1. glassy Zn2SiO4, reaction Si-O + HCl → Si-Cl + H-O of one molecule with one Si-O bond, single site picked for low TS energy, d(Si–O) = 1.63 Å, attacked Si coordination 4 O, leaving O coordination 1 Si + 2 Zn, angles to the bond at that O = 98°, 110°: r2SCAN+rVV10 (remark: this method missed its lab check on reaction energies; a learned potential made the glass; other bonds change too; the search is unsure in glasses with a metal; the molecule splits at another bond first) Gibbs free energy of reaction at 25 °C with each gas at 1 bar 1.99 eV, Gibbs free energy of reaction at 400 °C with each gas at 1 bar 2.58 eV, Gibbs free energy of reaction at 900 °C with each gas at 1 bar 3.34 eV
2. SiBCN (amorphous, 8 at% H, model formula Si28B24N54C8H10), reaction B-C + CH3OH → B-OCH3 + H-C of one molecule with one B-C bond, for a single B–C bond of 1.6 Å chosen as representative, the attacked B having 2 N and 1 C nearest neighbours and the leaving C having 2 B and 2 Si, at 92°, 118° and 121° to the bond: r2SCAN+rVV10 (remark: this method missed its lab check on reaction energies; the glass is a bond-switching model; this glass's gap and easiest reactions may be those of defects) Gibbs free energy of reaction at 25 °C with each gas at 1 bar 2.08 eV, Gibbs free energy of reaction at 400 °C with each gas at 1 bar 2.87 eV, Gibbs free energy of reaction at 900 °C with each gas at 1 bar 3.90 eV
3. glassy La2Si2O7, reaction Si-O + HCl → Si-Cl + H-O of one molecule with one Si-O bond, single site picked for low TS energy, d(Si–O) = 1.6 Å, attacked Si coordination 4 O, leaving O coordination 1 Si + 2 La, angles to the bond at that O = 95°, 116°: r2SCAN+rVV10 (remark: this method missed its lab check on reaction energies; a learned potential made the glass; other bonds change too; the search is unsure in glasses with a metal; the molecule falls apart with no barrier; the attacked bond doesn't fully break) Gibbs free energy of reaction at 25 °C with each gas at 1 bar 0.95 eV, Gibbs free energy of reaction at 400 °C with each gas at 1 bar 1.56 eV, Gibbs free energy of reaction at 900 °C with each gas at 1 bar 2.36 eV
4. glassy SrTiO3, reaction Ti-O + NH3 → Ti-NH2 + H-O of one molecule with one Ti-O bond, one reaction site chosen for a low transition state: 1.77 Å bond, attacked Ti 5-fold coordinated by O, leaving O linked to 1 Ti and 3 Sr, making angles of 91°, 100° and 147° with the bond: r2SCAN+rVV10 (remark: this method missed its lab check on reaction energies; a learned potential made the glass; other bonds change too; the search is unsure in glasses with a metal; the attacked bond doesn't fully break) Gibbs free energy of reaction at 25 °C with each gas at 1 bar 0.59 eV, Gibbs free energy of reaction at 400 °C with each gas at 1 bar 1.23 eV, Gibbs free energy of reaction at 900 °C with each gas at 1 bar 2.03 eV
5. a-Si:H (10% H, H12Si108 cell), reaction Si-Si + HCl → Si-Cl + H-Si of one molecule with one Si-Si bond, at one 2.43 Å bond picked for a low product, with the attacked Si bonded to 4 Si, and the leaving Si to 4 Si at angles of 62°, 91° and 119° to the bond: r2SCAN+rVV10 (remark: this method missed its lab check on reaction energies; a learned potential made the glass; some cells of the glass have a lower form; the molecule falls apart with no barrier) Gibbs free energy of reaction at 25 °C with each gas at 1 bar -1.23 eV, Gibbs free energy of reaction at 400 °C with each gas at 1 bar -0.62 eV, Gibbs free energy of reaction at 900 °C with each gas at 1 bar 0.15 eV